1. tetragonal ZrPd7As2 (I4/mmm), (100) surface plane, 8.1 Å film: HSE06 (remark: doubtful: it includes the strain energy of another functional's geometry) surface energy γ 1.21 J m⁻²